Calculated properties

- vacuum-separated ZrO2 (112) slab containing 16 cation planes and constructed from the tetragonal structure (space group P42/nmc), Miller indices referred to a 3.6 × 3.6 × 5.2 Å cell, clean surface: r²SCAN+rVV10 (remark: not checked against measurements) effective coordination number (ECoN) of cation layer 1, counted from the surface (average of the two surfaces) 5.2, effective coordination number (ECoN) of cation layer 2, counted from the surface (average of the two surfaces) 6.0, effective coordination number (ECoN) of cation layer 3, counted from the surface (average of the two surfaces) 6.8, effective coordination number (ECoN) of cation layer 4, counted from the surface (average of the two surfaces) 6.3, effective coordination number (ECoN) of cation layer 5, counted from the surface (average of the two surfaces) 6.8, effective coordination number (ECoN) of cation layer 6, counted from the surface (average of the two surfaces) 6.6
- a free-standing (101) film of 4 cation layers cut from polar orthorhombic (Pca21) Hf0.5Zr0.5O2, polar axis c, Hf and Zr in alternate planes, with 1 × (F⁻ added on the positive face and O replaced by F on the negative face) per 37 Å² cell: r²SCAN+rVV10 (remark: not checked against measurements) effective co-ordination number of cation layer 1, counting inwards from the face with positive bound polarisation charge 5.1, effective co-ordination number of cation layer 2, counting inwards from the face with positive bound polarisation charge 6.8, effective co-ordination number of cation layer 3, counting inwards from the face with positive bound polarisation charge 6.7, effective co-ordination number of cation layer 4, counting inwards from the face with positive bound polarisation charge 4.7
- vacuum-separated HfO2 (100) slab containing 8 cation planes and constructed from the tetragonal structure (space group P42/nmc), Miller indices referred to a 3.6 × 3.6 × 5.2 Å cell, clean surface: r²SCAN+rVV10 (remark: not checked against measurements; the film left that phase as it relaxed, and what it became depends on the search) effective coordination number (ECoN) of cation layer 1, counted from the surface (average of the two surfaces) 5.6, effective coordination number (ECoN) of cation layer 2, counted from the surface (average of the two surfaces) 6.6, effective coordination number (ECoN) of cation layer 3, counted from the surface (average of the two surfaces) 6.3, effective coordination number (ECoN) of cation layer 4, counted from the surface (average of the two surfaces) 6.4